Computed values

Task: estimate the r²SCAN result for Zr4CN (space group I41md).
Answer: density 6.50 g/cm³, energy above competing phases 33 meV/atom, cohesive energy 6.90 eV/atom and states at Fermi level 0.62 per eV per atom

Q: What does r²SCAN give for ThMgCd4 (space group P6/mmm)?
A: The density is 8.16 g/cm³, the energy above competing phases is -4 meV/atom, the cohesive energy is 2.16 eV/atom and the states at Fermi level is 0.45 per eV per atom.

Q: What does r²SCAN give for tetragonal CaCr<sub>4</sub>C<sub>4</sub> (space group No. 87)?
A: The density is 5.06 g/cm³, the energy above competing phases is 11 meV/atom, the cohesive energy is 5.24 eV/atom and the states at Fermi level is 0.36 per eV per atom.

Q: What does r²SCAN+rVV10 give for SbAs3Se6 (space group P21/m)?
A: The density is 5.31 g/cm³, the energy above competing phases is 27 meV/atom and the cohesive energy is 2.97 eV/atom.